First-principles data

## reaction Br2 + In(OH)2(SbH2)(H2O) → SbH2Br + InBr(OH)2(H2O) in aqueous solution, un-ionized molecules at 1 M in pure water, without explicit solvation
ωB97M-V/C-PCM//B3LYP-D4 results
remark: checked against only a few measurements
change in Gibbs energy on reaction at 25 °C: -225.9 kJ mol⁻¹

## monoclinic HfO2(001) sandwiched between TaC(001) electrodes, Hf atom (bonded to 6 O at 1.98 to 2.17 Å; 3.4 Å into the monoclinic HfO2(001) from the electrode's outer plane) in a stack
r²SCAN ΔSCF results
remark: atoms' shifts narrowly missed their lab check; one small model of the interface; a final state screened by an electron from the metal, up to 1 eV under the poorly screened one; the oxide's binding energies are probably too high
Hf 4f XPS binding energy difference (solid vs. Fermi level minus gas-phase HfF4 vs. vacuum level): -8.41 eV

## breakup of the free negative ion Se(CF3)Cl⁻ into Se(CF3) and Cl⁻ fragments
ωB97M-V//ωB97X-D3(BJ) results
remark: not checked against measurements
dissociation energy (T = 0 K): 1.07 eV

## shorted MIM capacitor with a wurtzite AlN(0001) dielectric and Au(111) electrodes, idealized single-domain stack with sharp interfaces, film of 8 cation planes, its in-plane lattice imposed on cubic close-packed Au
RPBE on r²SCAN+rVV10 geometries results
remark: the same calculation in HSE06 missed its lab check; the electrode is strained by up to 6.6%
electron Schottky barrier height with polarization pointing away from the interface: 3.61 eV
φBn at the interface where P points from the film into the electrode: 2.55 eV
depth of the valence-band maximum below the electrode Fermi level (P away from the interface): 0.70 eV
hole Schottky barrier height with polarization pointing toward the interface: 1.76 eV